Mn2IrAl (F-43m, cubic) was studied in r²SCAN, where its volume per atom equals 14.2 Å³/atom.
Within PBEsol, substitutional lanthanum on the calcium site in CaY2HfAs4 (P2/m, monoclinic) (substitution level 1/4) is found to have an energy of substitution of -0.64 eV.
Within PBEsol+DMFT, MnIr4 (I4/m, tetragonal) (remark: not the ground state) is found to have a largest persistent d-electron local moment in the paramagnet of 2.826 μB and a largest instantaneous d-shell magnetic moment of 3.210 μB.
CaAg2GeSi (I4mm) was studied in r2SCAN+SOC, where its density of electronic states g(E) within roughly 0.4 eV on either side of the Fermi level equals 0.297 states/eV per atom.
Substitutional scandium on the zirconium site (next to 6 S) in ordered Hf0.6Zr0.4S1.2Se0.8 (P3m1, trigonal) (substitution level 1/6) was studied in r2SCAN+rVV10 (remark: doubtful), where its theoretical largest gap near E_F equals 0.618 eV.
Within PET-OMAD-S (machine-learned potential), C substituting for S (3-fold site) in Al5S8 (F-43m) (1 in 32) is found to have an energy of substitution of 1.62 eV.
NaLi2AsO4 (Pmn21) was studied in HSE06, where its theoretical E_g (direct) equals 6.280 eV.
Within r²SCAN, Sc3Pt2Al (Immm, orthorhombic) is found to have a density of electronic states g(E) within roughly 0.4 eV on either side of the Fermi level of 0.578 states/eV per atom.
Within r²SCAN, a neutral indium vacancy defect in a sheet of InSiTe3 (30 atoms/cell) (remark: doubtful: the moment doesn't fit the electron count, so bands are partly filled on this k-mesh) is found to have a total magnetic moment per cell of 2.016 μB and a maximum local spin moment of 0.154 μB.
Within HSE06+D3(BJ), GeBiTe3 (P-31m, trigonal) is found to have a theoretical band gap of 0.35 eV.
Within PET-OMat-S (machine-learned potential), Ti4TaMn (C2/m) is found to have a volume per atom of 16.0 Å³/atom.
The (010) surface plane of ordered InP0.25As0.75 (Cm, monoclinic) (6.4 Å slab) was studied in SevenNet-0 (machine-learned potential), where its surface energy per unit area equals 0.44 J m⁻².
ordered Sc2Si0.5Ge1.5O7 (R-3m, rhombohedral) was studied in HSE06, where its optical absorption threshold at 10 per micron equals 6.342 eV, its reflectance (589 nm) equals 10.91 %, its index of refraction at 589 nm equals 1.987, its imaginary part of the refractive index at 589 nm equals 0.000, its index of refraction at 193 nm equals 2.642 and its imaginary part of the refractive index at 193 nm equals 0.176.
TiTaNi2Si4 (Pmm2, orthorhombic) was studied in PBEsol, where its density of electronic states g(E) within roughly 0.4 eV on either side of the Fermi level equals 0.614 states/eV per atom, its Hill-averaged shear modulus G_H equals 76.28 GPa, its polycrystalline Young's modulus (Hill) equals 198.9 GPa, its maximum zone-centre vibrational frequency of the computational cell equals 397.4 1/cm, its ν_VRH equals 0.304 and its longitudinal wave speed c_L in a polycrystal equals 6.117 km s⁻¹.
Within r²SCAN, the (001) surface plane of PtCu6 (I4/mmm, tetragonal) (11.4 Å slab) is found to have a density of electronic states g(E) within roughly 0.2 eV on either side of the Fermi level of 0.319 states/eV per atom.
Within r2SCAN+rVV10, a neutral Mn vacancy in TiMn2O6 (P-31m) (27-atom cell, from the pure elements) (remark: not the ground state; doubtful: it includes the strain energy of another functional's geometry) is found to have a defect formation enthalpy ΔH_f of 10.31 eV.
A neutral native aluminum interstitial in Sc3PtGa2Al3 (P-62m, hexagonal) (27 atoms/cell) was studied in PBEsol, where its density of electronic states g(E) within roughly 0.4 eV on either side of the Fermi level equals 0.402 states/eV per atom.
Within LDA, substitutional silver on the gold site in LaAuCu4 (F-43m, cubic) (substitution level 1/4) is found to have a density of electronic states g(E) within roughly 0.4 eV on either side of the Fermi level of 0.467 states/eV per atom.
The (110) surface of Pb4CdS5 (I4) (12.9 Å film) was studied in r²SCAN, where its ionization potential (IP) equals 4.67 eV.
Substitutional nickel on the rhodium site in Hf3FeRh2 (P4/mmm, tetragonal) (substitution level 1/8) was studied in PBEsol, where its energy of substitution equals 0.86 eV.
Within PBEsol, AuZn4Ga (P4/mmm, tetragonal) is found to have a theoretical band gap of 0.00 eV.
TaW3 (P4/mmm, tetragonal) was studied in PBEsol, where its density of electronic states g(E) within roughly 0.4 eV on either side of the Fermi level equals 0.399 states/eV per atom.
The (100) surface plane of La2Ir2Cu (Immm, orthorhombic) (4.3 Å slab) was studied in HSE06, where its work function Φ equals 2.46 eV.
Within MACE-MPA-0 (machine-learned potential), ordered Sr0.75Ca0.25S (P4/mmm, tetragonal) is found to have a Hill-averaged shear modulus G_H of 34.35 GPa, a polycrystalline Young's modulus (Hill) of 84.19 GPa, an elastic stiffness c11 of 94.37 GPa, an elastic stiffness c12 of 37.64 GPa, an elastic stiffness c13 of 20.76 GPa and an elastic stiffness c33 of 112.9 GPa.
A neutral sulfur vacancy defect (next to 2 Re) in Re3SnS4Te4 (R3m, rhombohedral) (vs. pure elements, 24 atoms/cell) was studied in PET-OMat-S (machine-learned potential), where its defect formation enthalpy ΔH_f equals 2.43 eV.
Within r²SCAN, substitutional phosphorus on the silicon site (site 1 of 2) in CsSiTe3 (Cc, monoclinic) (substitution level 1/8) is found to have a theoretical largest gap near E_F of 0.383 eV and a theoretical energy separation between the highest filled and lowest empty states of 0.000 eV.
Within r²SCAN, a neutral Cu interstitial in LiCa2NTe (P4/mmm) (30-atom cell) is found to have a theoretical largest gap near E_F of 0.733 eV and a theoretical energy separation between the highest filled and lowest empty states of 0.000 eV.
Substitutional thallium on the tin site (next to 1 Ge, 1 Si and 2 Sn) in SnGe2Si4 (P1, triclinic) (substitution level 1/4) was studied in mBEEF (remark: doubtful: it includes the strain energy of another functional's geometry), where its energy of substitution equals 0.27 eV.
The (010) surface plane of Ta2SnO6 (C2/m, monoclinic) (3.8 Å slab) was studied in HSE06, where its electron affinity χ equals 3.32 eV.
Within LDA, the (110) surface plane of Mo2IrCo (P4/mmm, tetragonal) (7.6 Å slab) (remark: doubtful: it includes the strain energy of another functional's geometry) is found to have a surface energy per unit area of 3.43 J m⁻².
Within HSEsol, a (10-10) film of VNi3 (about 8 Å thick, with Cu for the outermost Ni) is found to have a density of electronic states g(E) within roughly 0.2 eV on either side of the Fermi level of 0.433 states/eV per atom.
The (10-11) surface plane of Mg4Zn3 (P6_3/m, hexagonal) (7.7 Å slab) was studied in HSE06, where its density of electronic states g(E) within roughly 0.2 eV on either side of the Fermi level equals 0.287 states/eV per atom.